We ran SevenNet-0 (machine-learned potential) on TiScSrBaO6 in F-43m and found that its polycrystalline shear modulus in the Voigt-Reuss-Hill approximation is 69.26 GPa, its Young's modulus (Voigt–Reuss–Hill average) is 179.4 GPa, its elastic tensor component C11 is 251.9 GPa, its elastic tensor component C12 is 93.22 GPa, its elastic tensor component C44 is 63.26 GPa and its Poisson's ratio (Voigt–Reuss–Hill average) is 0.295.
We ran MACE-MPA-0 (machine-learned potential) on CoTaGe in P4222 and found that its polycrystalline shear modulus in the Voigt-Reuss-Hill approximation is 52.58 GPa, its Young's modulus (Voigt–Reuss–Hill average) is 141.9 GPa, its highest Γ-point phonon frequency of the simulation cell is 206.6 cm^-1, its energy per atom referenced to the F-43m atomic arrangement is 248.9 meV/atom, its Poisson's ratio (Voigt–Reuss–Hill average) is 0.350 and its polycrystalline longitudinal sound velocity is 4.604 km/s.
We ran PET-OMat-S (machine-learned potential) on In4Ni in Im-3m and found that its polycrystalline shear modulus in the Voigt-Reuss-Hill approximation is 17.86 GPa, its Young's modulus (Voigt–Reuss–Hill average) is 48.31 GPa, its elastic tensor component C11 is 98.66 GPa, its elastic tensor component C12 is 32.63 GPa, its elastic tensor component C44 is 11.53 GPa and its Poisson's ratio (Voigt–Reuss–Hill average) is 0.353.
When MgLi2SiTe4 in I-42m is calculated with PBEsol, the polycrystalline shear modulus in the Voigt-Reuss-Hill approximation is 9.76 GPa, the Young's modulus (Voigt–Reuss–Hill average) is 26.31 GPa, the elastic tensor component C11 is 41.50 GPa, the elastic tensor component C12 is 28.70 GPa and the elastic tensor component C13 is 22.66 GPa.
When InAu2Ag in Cmc21 is calculated with SevenNet-0 (machine-learned potential) (remark: doubtful: it relaxed to a cell whose proportions differ from the given one's by over 8%), the polycrystalline shear modulus in the Voigt-Reuss-Hill approximation is 6.56 GPa, the Young's modulus (Voigt–Reuss–Hill average) is 19.15 GPa, the Poisson's ratio (Voigt–Reuss–Hill average) is 0.459, the polycrystalline longitudinal sound velocity is 2.588 km/s, the transverse acoustic velocity vT in polycrystalline form is 0.711 km/s and the Debye characteristic temperature from elastic data is 89.38 K.
When ZnIr2Cr in P4/mmm is calculated with MACE-MPA-0 (machine-learned potential), the polycrystalline shear modulus in the Voigt-Reuss-Hill approximation is 113.8 GPa, the Young's modulus (Voigt–Reuss–Hill average) is 297.3 GPa, the elastic tensor component C11 is 481.1 GPa, the elastic tensor component C12 is 96.13 GPa, the elastic tensor component C13 is 208.2 GPa and the elastic tensor component C33 is 321.2 GPa.
We ran rev-vdW-DF2 on PtTi2S6 in P-3m1 (on the lattice of Hf2PtS6) (remark: doubtful: a control may not isolate what it is meant to, or may not be quite as described) and found that its polycrystalline shear modulus in the Voigt-Reuss-Hill approximation is 21.93 GPa, its Young's modulus (Voigt–Reuss–Hill average) is 50.29 GPa, its elastic tensor component C11 is 117.1 GPa, its elastic tensor component C12 is 20.89 GPa, its elastic tensor component C13 is 3.79 GPa and its elastic tensor component C33 is 15.04 GPa.
We ran PET-OMat-S (machine-learned potential) on Ru5Ta4 in I4/mmm and found that its polycrystalline shear modulus in the Voigt-Reuss-Hill approximation is 87.67 GPa, its Young's modulus (Voigt–Reuss–Hill average) is 233.8 GPa, its elastic tensor component C11 is 327.5 GPa, its elastic tensor component C12 is 182.6 GPa, its elastic tensor component C13 is 195.8 GPa and its elastic tensor component C33 is 304.2 GPa.
When PdCs2F6 in Fm-3m is calculated with r2SCAN, the polycrystalline shear modulus in the Voigt-Reuss-Hill approximation is 7.69 GPa, the Young's modulus (Voigt–Reuss–Hill average) is 20.28 GPa, the elastic tensor component C11 is 28.12 GPa, the elastic tensor component C12 is 13.95 GPa and the elastic tensor component C44 is 8.12 GPa.
We ran MACE-MPA-0 (machine-learned potential) on BiGa3Te2 in I4/mmm and found that its polycrystalline shear modulus in the Voigt-Reuss-Hill approximation is 18.30 GPa, its Young's modulus (Voigt–Reuss–Hill average) is 47.97 GPa, its elastic tensor component C11 is 63.03 GPa, its elastic tensor component C12 is 40.82 GPa, its elastic tensor component C13 is 18.55 GPa and its elastic tensor component C33 is 99.28 GPa.
When AGSe in P-4m2 is calculated with vdW-DF3-opt2, the polycrystalline shear modulus in the Voigt-Reuss-Hill approximation is 15.99 GPa, the Young's modulus (Voigt–Reuss–Hill average) is 43.75 GPa, the elastic tensor component C11 is 81.90 GPa, the elastic tensor component C12 is 30.03 GPa, the elastic tensor component C13 is 49.15 GPa and the elastic tensor component C33 is 80.51 GPa.
We ran PBEsol on AuAgNa2Se2 in P-6m2 and found that its polycrystalline shear modulus in the Voigt-Reuss-Hill approximation is 12.11 GPa, its Young's modulus (Voigt–Reuss–Hill average) is 33.03 GPa, its Poisson's ratio (Voigt–Reuss–Hill average) is 0.364, its polycrystalline longitudinal sound velocity is 3.009 km/s, its transverse acoustic velocity vT in polycrystalline form is 1.390 km/s and its Debye characteristic temperature from elastic data is 165.2 K.
When Bi2LaLi2K in P-3m1 is calculated with PET-OMAD-S (machine-learned potential), the polycrystalline shear modulus in the Voigt-Reuss-Hill approximation is 15.59 GPa, the Young's modulus (Voigt–Reuss–Hill average) is 36.67 GPa, the elastic tensor component C11 is 52.57 GPa, the elastic tensor component C12 is 2.25 GPa, the elastic tensor component C13 is 10.59 GPa and the elastic tensor component C33 is 24.19 GPa.
We ran SevenNet-l3i5 (machine-learned potential) on In12Fe in Im-3 and found that its polycrystalline shear modulus in the Voigt-Reuss-Hill approximation is 1.14 GPa, its Young's modulus (Voigt–Reuss–Hill average) is 3.40 GPa, its elastic tensor component C11 is 41.29 GPa, its elastic tensor component C12 is 36.90 GPa, its elastic tensor component C44 is 0.72 GPa and its Poisson's ratio (Voigt–Reuss–Hill average) is 0.485.
We ran EAM (force field) on CoNiCu2 in P-6m2 and found that its polycrystalline shear modulus in the Voigt-Reuss-Hill approximation is 63.26 GPa, its Young's modulus (Voigt–Reuss–Hill average) is 163.8 GPa, its elastic tensor component C11 is 241.5 GPa, its elastic tensor component C12 is 111.8 GPa, its elastic tensor component C13 is 60.60 GPa and its elastic tensor component C33 is 252.7 GPa.
When Rb3K3H4Br2 in C2 is calculated with PET-MAD-S 1.6 (machine-learned potential), the polycrystalline shear modulus in the Voigt-Reuss-Hill approximation is 6.92 GPa, the Young's modulus (Voigt–Reuss–Hill average) is 17.72 GPa, the Poisson's ratio (Voigt–Reuss–Hill average) is 0.280, the polycrystalline longitudinal sound velocity is 3.030 km/s, the transverse acoustic velocity vT in polycrystalline form is 1.675 km/s and the Debye characteristic temperature from elastic data is 178.6 K.
We ran SevenNet-l3i5 (machine-learned potential) on CuSrO2 in P4/mmm (on the lattice of SrAgO2) and found that its polycrystalline shear modulus in the Voigt-Reuss-Hill approximation is 36.77 GPa, its Young's modulus (Voigt–Reuss–Hill average) is 88.84 GPa, its elastic tensor component C11 is 96.33 GPa, its elastic tensor component C12 is 61.26 GPa, its elastic tensor component C13 is 7.35 GPa and its elastic tensor component C33 is 115.2 GPa.
When InCdKCl6 in P312 (on the lattice of RbCdInCl6) is calculated with PBEsol, the polycrystalline shear modulus in the Voigt-Reuss-Hill approximation is 5.76 GPa, the Young's modulus (Voigt–Reuss–Hill average) is 14.97 GPa, the elastic tensor component C11 is 30.96 GPa, the elastic tensor component C12 is 14.88 GPa and the elastic tensor component C13 is 6.63 GPa.
We ran HSE06 on In2Cu3Pd2 in C2/m and found that its polycrystalline shear modulus in the Voigt-Reuss-Hill approximation is 30.92 GPa, its Young's modulus (Voigt–Reuss–Hill average) is 85.26 GPa, its Poisson's ratio (Voigt–Reuss–Hill average) is 0.379, its polycrystalline longitudinal sound velocity is 4.032 km/s, its transverse acoustic velocity vT in polycrystalline form is 1.783 km/s and its Debye characteristic temperature from elastic data is 240.6 K.
We ran MACE-MPA-0 (machine-learned potential) on Ag2Sb2MnSe6 in C2/c and found that its polycrystalline shear modulus in the Voigt-Reuss-Hill approximation is 12.81 GPa, its Young's modulus (Voigt–Reuss–Hill average) is 32.39 GPa, its highest Γ-point phonon frequency of the simulation cell is 212.2 cm^-1, its energy per atom referenced to the C2/m atomic arrangement is -3.311 meV/atom, its Poisson's ratio (Voigt–Reuss–Hill average) is 0.264 and its polycrystalline longitudinal sound velocity is 2.583 km/s.
We ran PET-OMAD-S (machine-learned potential) on GaTa4B in P4/mcc and found that its polycrystalline shear modulus in the Voigt-Reuss-Hill approximation is 113.0 GPa, its Young's modulus (Voigt–Reuss–Hill average) is 284.4 GPa, its elastic tensor component C11 is 315.8 GPa, its elastic tensor component C12 is 128.3 GPa, its elastic tensor component C13 is 138.7 GPa and its elastic tensor component C33 is 324.1 GPa.
When InHBr2 in I4/mcm is calculated with WC, the polycrystalline shear modulus in the Voigt-Reuss-Hill approximation is 7.18 GPa, the Young's modulus (Voigt–Reuss–Hill average) is 19.16 GPa, the elastic tensor component C11 is 34.66 GPa, the elastic tensor component C12 is 21.36 GPa and the elastic tensor component C13 is 16.22 GPa.
We ran MACE-MPA-0 (machine-learned potential) on Zn5MgSe6 in P3m1 and found that its polycrystalline shear modulus in the Voigt-Reuss-Hill approximation is 24.00 GPa, its Young's modulus (Voigt–Reuss–Hill average) is 62.89 GPa, its elastic tensor component C11 is 90.22 GPa, its elastic tensor component C12 is 43.02 GPa, its elastic tensor component C13 is 32.04 GPa and its elastic tensor component C33 is 102.5 GPa.
When Au5NiAs in P4/mmm is calculated with PET-OMat-S (machine-learned potential), the polycrystalline shear modulus in the Voigt-Reuss-Hill approximation is 20.73 GPa, the Young's modulus (Voigt–Reuss–Hill average) is 58.60 GPa, the elastic tensor component C11 is 137.0 GPa, the elastic tensor component C12 is 99.46 GPa, the elastic tensor component C13 is 102.0 GPa and the elastic tensor component C33 is 133.9 GPa.
We ran PET-OMat-S (machine-learned potential) on Ga3PtLa in I4mm and found that its polycrystalline shear modulus in the Voigt-Reuss-Hill approximation is 32.38 GPa, its Young's modulus (Voigt–Reuss–Hill average) is 86.18 GPa, its elastic tensor component C11 is 122.5 GPa, its elastic tensor component C12 is 51.32 GPa, its elastic tensor component C13 is 73.22 GPa and its elastic tensor component C33 is 127.7 GPa.
We ran MACE-MPA-0 (machine-learned potential) on ScIn3O6 in R-3 and found that its polycrystalline shear modulus in the Voigt-Reuss-Hill approximation is 58.75 GPa, its Young's modulus (Voigt–Reuss–Hill average) is 155.8 GPa, its elastic tensor component C11 is 240.4 GPa, its elastic tensor component C12 is 109.7 GPa, its elastic tensor component C13 is 114.6 GPa and its elastic tensor component C33 is 191.4 GPa.
We ran PBEsol on PbSrBa in P4/nmm (on the lattice of BaCaPb) and found that its polycrystalline shear modulus in the Voigt-Reuss-Hill approximation is 13.59 GPa, its Young's modulus (Voigt–Reuss–Hill average) is 35.63 GPa, its elastic tensor component C11 is 49.37 GPa, its elastic tensor component C12 is 14.96 GPa, its elastic tensor component C13 is 25.23 GPa and its elastic tensor component C33 is 57.52 GPa.
We ran PET-OMat-S (machine-learned potential) on Ni2Co2Ru in C2/m and found that its polycrystalline shear modulus in the Voigt-Reuss-Hill approximation is 97.59 GPa, its Young's modulus (Voigt–Reuss–Hill average) is 245.7 GPa, its Poisson's ratio (Voigt–Reuss–Hill average) is 0.259, its polycrystalline longitudinal sound velocity is 5.551 km/s, its transverse acoustic velocity vT in polycrystalline form is 3.167 km/s and its Debye characteristic temperature from elastic data is 464.5 K.
When CdHgSe2 in R3m is calculated with PBEsol, the polycrystalline shear modulus in the Voigt-Reuss-Hill approximation is 14.69 GPa, the Young's modulus (Voigt–Reuss–Hill average) is 40.27 GPa, the elastic tensor component C11 is 76.64 GPa, the elastic tensor component C12 is 42.23 GPa, the elastic tensor component C13 is 37.07 GPa and the elastic tensor component C33 is 80.73 GPa.
We ran SevenNet-0 (machine-learned potential) on CaAu3Ni2 in P6/mmm (on the lattice of BaAu3Ni2) and found that its polycrystalline shear modulus in the Voigt-Reuss-Hill approximation is 29.53 GPa, its Young's modulus (Voigt–Reuss–Hill average) is 79.73 GPa, its elastic tensor component C11 is 125.5 GPa, its elastic tensor component C12 is 63.78 GPa, its elastic tensor component C13 is 63.98 GPa and its elastic tensor component C33 is 170.4 GPa.
We ran SevenNet-0 (machine-learned potential) on ScBaO6I in P312 and found that its polycrystalline shear modulus in the Voigt-Reuss-Hill approximation is 30.51 GPa, its Young's modulus (Voigt–Reuss–Hill average) is 79.64 GPa, its elastic tensor component C11 is 152.2 GPa, its elastic tensor component C12 is 76.53 GPa, its elastic tensor component C13 is 40.77 GPa and its elastic tensor component C33 is 66.68 GPa.
When CdLi2SiSe3Te in Cm (at 0.5 GPa) is calculated with PBEsol, the polycrystalline shear modulus in the Voigt-Reuss-Hill approximation is 13.47 GPa, the Young's modulus (Voigt–Reuss–Hill average) is 36.10 GPa, the Poisson's ratio (Voigt–Reuss–Hill average) is 0.340, the polycrystalline longitudinal sound velocity is 3.560 km/s and the transverse acoustic velocity vT in polycrystalline form is 1.752 km/s.